{"formula": "Ir", "sg": "Fm-3m, no. 225", "case": "suspended (100)-oriented film, 4.04 nm in thickness,, 21 atomic layers", "xc": "RPBE on rescaled r2SCAN geometries", "remark": "this method missed its lab check on elements' work functions", "workfunction ϕ [eV]": 5.40}
{"formula": "pseudomorphic Au overlayer on Mg(0001)", "case": "2 monolayers", "xc": "r2SCAN+rVV10", "electronic work function (EWF) [eV]": 5.12, "closest film–substrate contact to Mg, first film layer [Å]": 2.69, "magnitude of the Hirshfeld spin population N↑ − N↓ per atom in the top layer [μ_B]": 0.00, "first moment of the top layer's d-projected DOS relative to EF [eV]": -3.28}
{"formula": "Al", "sg": "Fm-3m, no. 225", "case": "isolated [100] wire in vacuum, 0.55 nm in diameter,, 6 atoms per repeat", "xc": "r2SCAN", "remark": "this method missed its lab check on elements' work functions; partly reconstructed from the ideal cut", "workfunction ϕ [eV]": 3.79}
{"formula": "CH3C* adlayer on Ni–Si-terminated NiSi(010) (cell axes b < a < c)", "case": "1.16 nm² cell", "xc": "rev-vdW-DF2", "remark": "the surface itself rearranges", "Φ at 8.7 adsorbates per nm² [eV]": 3.79, "average net Bader charge on each adsorbate at 8.7 nm^-2 [e]": -1.29, "Φ at 11.3 adsorbates per nm² [eV]": 3.53, "average net Bader charge on each adsorbate at 11.3 nm^-2 [e]": -1.26}
{"formula": "one Mo atom on free-standing graphene with a divacancy whose 4 rim atoms are replaced by N and O in turn", "case": "where it lands, in a periodic sheet of 70 atoms", "xc": "r2SCAN+rVV10", "work function on the side with the atom [eV]": 3.60}
{"formula": "NbAs", "sg": "I41md", "case": "free-standing 0.62 nm diameter [100] nanowire, 6 atoms per repeat, as Nb3As3", "xc": "PBEsol on rescaled r2SCAN geometries", "remark": "this method missed its lab check on elements' work functions", "workfunction ϕ [eV]": 4.32}
{"formula": "OH adlayer on the Si-terminated Mo5Si3 (110) facet", "case": "1.01 nm² cell", "xc": "rev-vdW-DF2", "Φ at 13.9 adsorbates per nm² [eV]": 4.57, "average net Bader charge on each adsorbate at 13.9 nm^-2 [e]": -0.73}
{"formula": "pseudomorphic Cu on graphene", "case": "1 monolayer", "xc": "r2SCAN+rVV10", "electronic work function (EWF) [eV]": 4.74, "closest film–substrate contact to C, first film layer [Å]": 3.30, "net atomic charge from Bader analysis, per first-layer atom [e]": 0.00, "magnitude of the Hirshfeld spin population N↑ − N↓ per atom in the top layer [μ_B]": 0.00, "first moment of the top layer's d-projected DOS relative to EF [eV]": -2.09}
{"formula": "pseudomorphic Ti overlayer on Au(110)", "case": "3 monolayers", "xc": "r2SCAN+rVV10", "electronic work function (EWF) [eV]": 3.42, "closest film–substrate contact to Au, first film layer [Å]": 2.77, "net atomic charge from Bader analysis, per first-layer atom [e]": 0.94, "magnitude of the Hirshfeld spin population N↑ − N↓ per atom in the top layer [μ_B]": 0.16, "first moment of the top layer's d-projected DOS relative to EF [eV]": 1.09}
{"formula": "TiN(111), with a full layer of O in the places of the next N, after adsorbing 6.5 F per nm²", "case": "0.93 nm² cell", "xc": "r2SCAN+rVV10", "remark": "a rebuilt layer, which a real surface needn't reach", "electronic work function [eV]": 6.35, "ΔWF vs. unmodified surface [eV]": 0.72}
{"formula": "one Sb atom on free-standing graphene with a 21.8° tilt boundary of pentagons and heptagons", "case": "where it lands, in a periodic sheet of 96 atoms", "xc": "r2SCAN+rVV10", "work function on the side with the atom [eV]": 4.46}
{"formula": "OH adlayer on the Si-terminated Mo3Si (110) facet", "case": "1.35 nm² cell", "xc": "rev-vdW-DF2", "remark": "lies above a mixture of thinner and denser layers in rev-vdW-DF2", "Φ at 3.0 adsorbates per nm² [eV]": 4.50, "average net Bader charge on each adsorbate at 3.0 nm^-2 [e]": -0.79, "Φ at 5.9 adsorbates per nm² [eV]": 4.40, "average net Bader charge on each adsorbate at 5.9 nm^-2 [e]": -0.76}